Calculated properties

monoclinic HfO2 (P21/c), interstitial F next to interstitial H, net spin 1 μB at charge -1 and 0 μB at charge -2, in a metastable form at charge -2 | HSE06 (remark: one charge is never the lowest (negative U); the pair isn't bound at some charges; one charge would lose its carrier to a band; such barriers missed their lab check, and real ones can be far lower) | electron capture barrier Eb (classical, CCD, initial charge state q = -1) 0.21 eV | Eb (Marcus), electron capture, q = -1 0.20 eV
alpha-quartz silica, Nb at the Si position, N↑ − N↓ equivalent to 1 μB at q = 0 and 2 μB at q = -1 | r²SCAN (remark: from an extrapolated curve; such barriers missed their lab check, and real ones can be far lower) | electron capture barrier Eb (classical, CCD, initial charge state q = 0) 0.06 eV | Eb (Marcus), electron capture, q = 0 0.06 eV
β-silicon nitride, N self-interstitial, total magnetic moment 0 μB for q = -1 and 1 μB for q = -2, metastable configuration at q = -1 | DD-r²SCAN (remark: one charge is never the lowest (negative U); such barriers missed their lab check, and real ones can be far lower) | classical hole trapping barrier from configuration-coordinate potential energy curves, defect charge -2 before capture 2.42 eV
c-silicon, F in an interstitial position adjacent to a vacancy, N↑ − N↓ equivalent to 1 μB at q = 0 and 2 μB at q = -1 | r²SCAN (remark: the spin is unsure; the carrier changes its orbital on the way; from an extrapolated curve; such barriers missed their lab check, and real ones can be far lower) | classical hole trapping barrier from configuration-coordinate potential energy curves, defect charge -1 before capture 0.94 eV